HSE06 run on Nb2Mn3Al (space group P6_3/mmc) (remark: doubtful) finished: mean atomic volume = 16 Å³ per atom
rev-vdW-DF2 run on CsRbTlBi, (010) slab, slab thickness of about 9 Å, surface indexed in the ordered cell finished: workfunction = 2.6 eV
r2SCAN run on Mg3Te2Se (space group Immm) finished: hole effective mass (harmonic mean over directions) = 0.512 m₀, Voigt–Reuss–Hill shear modulus = 36.61 GPa, aggregate Young's modulus Y (VRH) = 89.59 GPa, formation energy referenced to the Fm-3m phases of MgSe and MgTe = 25.28 meV per atom, polycrystalline Poisson's ratio ν (Hill average) = 0.224, longitudinal sound velocity vl (polycrystalline) = 4.717 km/s
PBEsol run on zinc-blende indium nitride, nickel at the indium position, Ni doping level: 6.25% finished: total spin moment ms of the cell = 2.926 μ_B, maximum local spin moment = 1.550 μ_B